Simulation summary

triclinic Y3NiAl3 (#2) / GGA-PBEsol (remark: doubtful: it relaxed to a cell whose proportions differ from the given one's by over 8%) / mean density of states in a window of roughly ±0.4 eV centred on E_F 0.860 states/eV per atom
monoclinic potassium dichloroiodate(001) slab (#15), 17.3 Å thick / HSE06 / valence band maximum below the vacuum level 7.00 eV
monoclinic NdH2O2Cl(010) slab (#11), 3.8 Å thick / HSE06 / net magnetization 0.50 μB per atom
Sc3Au3Zn2Sn (Amm2) / optB88-vdW (remark: doubtful: it includes the strain energy of another functional's geometry) / heat of formation -0.67 eV atom⁻¹
NaH4AsO5 (P21/m), Si substituting for As, 1 in 4 / LDA / net magnetic moment of the simulation cell (spin only) 1 μB / highest spin magnetic moment among all atomic sites 0.648 μB
orthorhombic MnFe2Co3 (#65) / GGA-PBEsol / mean density of states in a window of roughly ±0.2 eV centred on E_F 1.230 states/eV per atom / spin polarization near the Fermi level -13.43 % / modulus of rigidity (Hill average) 95.20 GPa / Young's modulus E in the Hill approximation 246.2 GPa / highest spin magnetic moment among all atomic sites 2.567 μB / Hill-averaged Poisson ratio 0.293
MoPd12 (Im-3), neutral Mo-on-Pd antisite, 26-atom cell / r²SCAN / mean density of states in a window of roughly ±0.4 eV centred on E_F 0.933 states/eV per atom
tetragonal HfTiNi2Cu2Ga2 (#115), neutral Ti monovacancy, 32-site supercell, all Δμ = 0 relative to the elemental phases / r2SCAN+SOC (remark: doubtful: it includes the strain energy of another functional's geometry) / E_f 0.34 eV
rhombohedral CoI3 (#148), 2D sheet, 1-layer / HSE12s+SOC / CBM depth below vacuum 4.11 eV
tetragonal CeIrGe3(100) slab (#107), 4.4 Å thick / r²SCAN / mean density of states in a window of roughly ±0.2 eV centred on E_F 1.346 states/eV per atom / spin polarization near the Fermi level 54.19 % / highest spin magnetic moment among all atomic sites 0.540 μB
triclinic Cd6S4SeTe (#1), substitutional Mn impurity at the Cd site (next to 2 S, 1 Se and 1 Te), 1-in-12 replacement / HSE06 / ΔE_sub -0.61 eV
hexagonal Nb2IrCo3(10-10) slab (#194), 8.2 Å thick / GGA-PBEsol / mean density of states in a window of roughly ±0.2 eV centred on E_F 1.280 states/eV per atom
Sr3CaSc2Ag8Ge6 (Fmm2) / HISS / mean density of states in a window of roughly ±0.4 eV centred on E_F 0.342 states/eV per atom
tetragonal Ti2MoRu (#123), neutral Ru monovacancy, supercell of 32 atoms / HSE06 / mean density of states in a window of roughly ±0.4 eV centred on E_F 0.761 states/eV per atom
K2PtSb2 (Cmcm), (100) surface, 13.8 Å film / PET-MAD-S 1.6 (machine-learned potential) / γ_surf 0.25 J/m^2
Hf3TiTe8, 2D sheet / LDA (remark: doubtful) / work function φ 5.13 eV
TaNb2Mo3 (P4/mmm), (101) surface, 12.1 Å film / r²SCAN / mean density of states in a window of roughly ±0.2 eV centred on E_F 0.847 states/eV per atom
trigonal Y3PtAuAgIn3 (#143), neutral Pt interstitial, 27-site supercell, all Δμ = 0 relative to the elemental phases / MS-PBEl (remark: doubtful: it includes the strain energy of another functional's geometry) / E_f 1.20 eV
rhombohedral Be17Zr2 (#166), substitutional Y impurity at the Zr site, 1-in-4 replacement / HSE06 (remark: doubtful: it includes the strain energy of another functional's geometry) / ΔE_sub 1.06 eV
orthorhombic CdHg4S2Se3(100) slab (#44), 8.5 Å thick / r²SCAN / valence band maximum below the vacuum level 5.69 eV
Sc2Co3Al, (10-10) film, about 9 Å thick (on the ordered crystal's own axes), with Fe for the outermost Co / PBEsol+DMFT / largest long-lived d-shell local moment in the paramagnetic state 2.202 μB / largest instantaneous d-shell moment m_inst 2.480 μB
orthorhombic cesium sulfide(110) slab (#62), 13.5 Å thick / GGA-PBEsol / γ_surf 0.19 J/m^2
hexagonal Pd6Cu2Ge (#189) / GGA-PBEsol / bulk modulus K 186 GPa
Ga3P2As (Cc), (010) surface, 17.5 Å film / r²SCAN / valence band maximum below the vacuum level 5.38 eV